scalar-relativistic r²SCAN predicts that a pair of neutral Sr and Bi atoms in vacuum (different orbitals for different spins, lowest state found) has a twice the total spin projection (2S_z) at 2.6 Å of 1 and a twice the total spin projection (2S_z) at 2.8 Å of 1.
scalar-relativistic r²SCAN gives a pair of neutral O and Ni atoms in vacuum (different orbitals for different spins, lowest state found) a twice the total spin projection (2S_z) at 0.9 Å of 2, a twice the total spin projection (2S_z) at 1 Å of 2, a twice the total spin projection (2S_z) at 1.1 Å of 2, a twice the total spin projection (2S_z) at 1.2 Å of 2, a twice the total spin projection (2S_z) at 1.3 Å of 2 and a twice the total spin projection (2S_z) at 1.4 Å of 2.
scalar-relativistic Hartree-Fock predicts that a pair of neutral C and Y atoms in vacuum (different orbitals for different spins, lowest state found) (remark: unlike r2SCAN's) has a twice the total spin projection (2S_z) at 0.4 Å of 3.
scalar-relativistic r²SCAN gives a pair of neutral Be and Xe atoms in vacuum (different orbitals for different spins, lowest state found) a twice the total spin projection (2S_z) at 0.4 Å of 2, a twice the total spin projection (2S_z) at 0.45 Å of 2, a twice the total spin projection (2S_z) at 0.5 Å of 0.00, a twice the total spin projection (2S_z) at 0.6 Å of 2, a twice the total spin projection (2S_z) at 0.7 Å of 2 and a twice the total spin projection (2S_z) at 0.8 Å of 2.
scalar-relativistic PBE0 gives a pair of neutral Be and Tl atoms in vacuum (different orbitals for different spins, lowest state found) (remark: unlike r2SCAN's) a twice the total spin projection (2S_z) at 1.8 Å of 1.
scalar-relativistic r²SCAN predicts that a pair of neutral Al and La atoms in vacuum (different orbitals for different spins, lowest state found) has a twice the total spin projection (2S_z) at 0.3 Å of 4, a twice the total spin projection (2S_z) at 0.35 Å of 2, a twice the total spin projection (2S_z) at 0.4 Å of 2, a twice the total spin projection (2S_z) at 0.45 Å of 2, a twice the total spin projection (2S_z) at 0.5 Å of 2 and a twice the total spin projection (2S_z) at 0.6 Å of 2.
scalar-relativistic PBE0 predicts that a pair of neutral Sr and Cd atoms in vacuum (different orbitals for different spins, lowest state found) (remark: unlike r2SCAN's) has a twice the total spin projection (2S_z) at 2.6 Å of 0.00.
scalar-relativistic LDA gives an isolated pair of neutral Te and W atoms (lowest electronic state found, spin-unrestricted) (remark: unlike r2SCAN's) a twice the total spin projection (2S_z) at 0.45 Å of 2, a twice the total spin projection (2S_z) at 1.6 Å of 2, a twice the total spin projection (2S_z) at 1.8 Å of 2, a twice the total spin projection (2S_z) at 2 Å of 2, a twice the total spin projection (2S_z) at 2.2 Å of 2 and a twice the total spin projection (2S_z) at 2.4 Å of 2.
scalar-relativistic r²SCAN predicts that a pair of neutral Sb and Hg atoms in vacuum (different orbitals for different spins, lowest state found) has a twice the total spin projection (2S_z) at 2.6 Å of 3, a twice the total spin projection (2S_z) at 2.8 Å of 3 and a twice the total spin projection (2S_z) at 3 Å of 3.
scalar-relativistic LDA gives an isolated pair of neutral Xe and Bi atoms (lowest electronic state found, spin-unrestricted) (remark: unlike r2SCAN's) a twice the total spin projection (2S_z) at 0.9 Å of 3 and a twice the total spin projection (2S_z) at 2.8 Å of 1.
scalar-relativistic Hartree-Fock predicts that a pair of neutral Ba and Au atoms in vacuum (different orbitals for different spins, lowest state found) (remark: unlike r2SCAN's) has a twice the total spin projection (2S_z) at 0.7 Å of 5.
scalar-relativistic CCSD(T) gives a pair of neutral N and Nb atoms in vacuum (different orbitals for different spins, lowest state found) (remark: unlike r2SCAN's) a twice the total spin projection (2S_z) at 0.9 Å of 2 and a twice the total spin projection (2S_z) at 1 Å of 2.
scalar-relativistic r²SCAN predicts that a pair of neutral Ag and W atoms in vacuum (different orbitals for different spins, lowest state found) has a twice the total spin projection (2S_z) at 0.45 Å of 3, a twice the total spin projection (2S_z) at 0.5 Å of 3, a twice the total spin projection (2S_z) at 0.6 Å of 5, a twice the total spin projection (2S_z) at 0.8 Å of 3, a twice the total spin projection (2S_z) at 0.9 Å of 3 and a twice the total spin projection (2S_z) at 1 Å of 3.
scalar-relativistic CCSD(T) gives a pair of neutral B and Lu atoms in vacuum (different orbitals for different spins, lowest state found) (remark: unlike r2SCAN's) a twice the total spin projection (2S_z) at 0.2 Å of 2.
scalar-relativistic r²SCAN predicts that a pair of neutral Co and Rb atoms in vacuum (different orbitals for different spins, lowest state found) has a twice the total spin projection (2S_z) at 2.2 Å of 2 and a twice the total spin projection (2S_z) at 2.4 Å of 2.
scalar-relativistic r²SCAN predicts that a pair of neutral S and Ba atoms in vacuum (different orbitals for different spins, lowest state found) (remark: spin-contaminated, so the true ground state's may differ) has a twice the total spin projection (2S_z) at 0.3 Å of 2.